DFT results

With DFT-PBEsol, we obtain for Rb₂Na₂TiSe₄ (space group C222) a hole effective mass mh* harmonically averaged over directions of 1.214 m0 and a maximum zone-centre vibrational frequency of the computational cell of 342.2 cm⁻¹.
Calculations on LaY₃O₄F₄ (space group I4mm) with DFT-PBEsol yield a hole effective mass mh* harmonically averaged over directions of 2.338 m0, a GH of 45.81 GPa, a VRH Young's modulus of 122.8 GPa, a maximum zone-centre vibrational frequency of the computational cell of 593.3 cm⁻¹, a Poisson's ratio (Voigt–Reuss–Hill average) of 0.340 and a longitudinal sound velocity vl (polycrystalline) of 5.870 km s⁻¹.
With r2SCAN+D3(BJ), we obtain for AgAuN₄Te₂ (space group P-1) (remark: doubtful) a hole effective mass mh* harmonically averaged over directions of 2.000 m0.
Calculations on BaSrAu₂Si₄P₆ (space group Pm) with r2SCAN+D3(BJ) yield a hole effective mass mh* harmonically averaged over directions of 0.408 m0.
With DFT-PBEsol, we obtain for CsAgS (space group P4/nmm) (remark: doubtful) a hole effective mass mh* harmonically averaged over directions of 0.781 m0.
With vdW-DF-cx, we obtain for Li₅PS (space group P4/mmm) a hole effective mass mh* harmonically averaged over directions of 0.453 m0, a GH of 38.21 GPa, a VRH Young's modulus of 88.79 GPa, an elastic constant C11 of 108.4 GPa and an elastic constant C12 of -0.74 GPa.
With DFT-r2SCAN, we obtain for InAlS2 (space group Ima2) a hole effective mass mh* harmonically averaged over directions of 0.606 m0.
With DFT-r2SCAN, we obtain for Lu4N2O3 (space group C2/m) a hole effective mass mh* harmonically averaged over directions of 2.296 m0.
With DFT-r2SCAN, we obtain for AuCu2PS4 (space group I-42m) a hole effective mass mh* harmonically averaged over directions of 0.837 m0.
Calculations on GaAl₄N₅ (space group Immm) with SCAN yield a hole effective mass mh* harmonically averaged over directions of 0.659 m0.
With HLE16, we obtain for Be₄SO₃ (space group Amm2) a hole effective mass mh* harmonically averaged over directions of 0.576 m0.
With BLYP, we obtain for Rb₃BrI₂ (space group P-3m1) a hole effective mass mh* harmonically averaged over directions of 1.621 m0, a GH of 5.63 GPa, a VRH Young's modulus of 14.47 GPa, an elastic constant C11 of 18.17 GPa and an elastic constant C12 of 6.67 GPa.
Calculations on Ca₃Zn₅O₈ (space group P3m1) with r2SCAN+rVV10 yield a hole effective mass mh* harmonically averaged over directions of 1.306 m0.
With DFT-PBEsol, we obtain for Cs₂N₃I (space group P4/mbm) (remark: doubtful) a hole effective mass mh* harmonically averaged over directions of 1.383 m0.
Calculations on Ba₄Zn₃HgAs₄ (space group P1) with DFT-HSE06 (remark: doubtful) yield a hole effective mass mh* harmonically averaged over directions of 0.842 m0.
With TASK, we obtain for In4B2N4AsP (space group Cm) (remark: doubtful: the gap is so narrow that the bands may be inverted) a hole effective mass mh* harmonically averaged over directions of 0.112 m0.
With DFT-r2SCAN, we obtain for Cs₂KTlF₄ (space group Cm) a hole effective mass mh* harmonically averaged over directions of 1.122 m0, a maximum zone-centre vibrational frequency of the computational cell of 217.9 cm⁻¹ and a formation energy referenced to the R3m phases of Cs₃TlF₄ and K₃TlF₄ of 31.10 meV/atom.
Calculations on CsKLi₄AsP (space group Pmm2) with DFT-PBEsol (remark: doubtful) yield a hole effective mass mh* harmonically averaged over directions of 0.445 m0.
Calculations on La₃AlS₆ (space group P3m1) with DFT-PBEsol yield a hole effective mass mh* harmonically averaged over directions of 0.909 m0.
With DFT-PBEsol, we obtain for CsY₂TlTe₄ (space group P-6m2) a hole effective mass mh* harmonically averaged over directions of 0.558 m0, a GH of 18.23 GPa, a VRH Young's modulus of 46.02 GPa, an elastic constant C11 of 51.17 GPa and an elastic constant C12 of 19.97 GPa.
Calculations on Ga₂AlPAs₂ (space group P3m1) with SCAN yield a hole effective mass mh* harmonically averaged over directions of 0.163 m0.
Calculations on SrAlGaS₂Se₂ (space group Ama2) with PBEsol+D3(BJ) yield a hole effective mass mh* harmonically averaged over directions of 0.745 m0.
Calculations on Ga₂Se₂S (space group Cm) with rVV10 yield a hole effective mass mh* harmonically averaged over directions of 0.652 m0, a maximum zone-centre vibrational frequency of the computational cell of 325.5 cm⁻¹ and a formation energy referenced to the Cmc21 phases of Ga₂S₃ and Ga₂Se₃ of 11.57 meV/atom.
With SCAN, we obtain for Na₂BaSiTe₄ (space group I-42m) a hole effective mass mh* harmonically averaged over directions of 0.730 m0.
With rSCAN, we obtain for GaAlB2As4 (space group Amm2) a hole effective mass mh* harmonically averaged over directions of 0.199 m0.
With DFT-r2SCAN, we obtain for ZnMg₃SeTe₂S (space group Pm) a hole effective mass mh* harmonically averaged over directions of 0.612 m0, a maximum zone-centre vibrational frequency of the computational cell of 324.8 cm⁻¹ and a formation energy referenced to the Pmm2 phases of ZnMg₃SeTe₃ and ZnMg₃SeS₃ of 23.47 meV/atom.
With SG4, we obtain for KRbSrCd2S4 (space group Cm) (remark: doubtful) a hole effective mass mh* harmonically averaged over directions of 1.023 m0.
With DFT-r2SCAN, we obtain for Ag2In2GeO6 (space group C2/m) a hole effective mass mh* harmonically averaged over directions of 1.695 m0.
With rVV10, we obtain for magnesium scandium selenide (space group R-3m) a hole effective mass mh* harmonically averaged over directions of 1.362 m0, a GH of 8.73 GPa, a VRH Young's modulus of 24.08 GPa, an elastic constant C11 of 54.95 GPa and an elastic constant C12 of 29.05 GPa.
Calculations on Na₂YCuI₅Br (space group P1) with DFT-PBEsol (remark: doubtful) yield a hole effective mass mh* harmonically averaged over directions of 1.046 m0.
With DFT-PBEsol, we obtain for LuTeH (space group P-6m2) a hole effective mass mh* harmonically averaged over directions of 0.144 m0, a GH of 62.83 GPa, a VRH Young's modulus of 149.4 GPa, an elastic constant C11 of 151.7 GPa, an elastic constant C12 of 40.58 GPa and an elastic constant C13 of 43.70 GPa.
Calculations on Mg₂HgZnTe₄ (space group I-42m) with DFT-r2SCAN yield a hole effective mass mh* harmonically averaged over directions of 0.287 m0 and a maximum zone-centre vibrational frequency of the computational cell of 260.7 cm⁻¹.